Compound & Space group & Method & Remark & Magnetic moment per atom [μ_B/atom] \\
\hline
Hf5Ti11O32 & I-4m2 & r2SCAN+rVV10 & - & 0.00 \\
BeGa2O4 & Cc & DFT (r2SCAN) & - & 0.00 \\
Co31Pt9Cu6Ge2 & P3m1 & DFT (r2SCAN) & the magnetic order is undecided & 1.28 \\
BaGeF6 (barium hexafluorogermanate) & R-3m & DFT (r2SCAN) & - & 0.00 \\
Heusler ScPd2Al & Fm-3m & DFT (r2SCAN) & - & 0.00 \\
Mg2SnSiP4 & I-4 & r2SCAN+rVV10 & - & 0.00 \\
WO3 (tungsten(VI) oxide) & Pbcn & HSEsol & - & 0.00 \\
VSbI2 & P-3m1 & r2SCAN+rVV10 & - & 0.00 \\
TiV2ZnC2 & P63/mmc & DFT (r2SCAN) & - & 0.00 \\
BaZr4N5 & C2/m & DFT (r2SCAN) & - & 0.00 \\
Na2Zn2Al7P9 & Imm2 & r2SCAN+rVV10 & - & 0.00 \\
AcNbO4 & P2/c & DFT (r2SCAN) & - & 0.00 \\
CsSc4N2Te3 & P4/mmm & DFT (r2SCAN) & - & 0.00 \\
Pt2Zn & Pnma & DFT (r2SCAN) & - & 0.00 \\
Ti9Au2Si2C6 & R-3m & DFT (r2SCAN) & - & 0.00 \\
PaAlC2 & P3m1 & DFT (r2SCAN) & - & 0.00 \\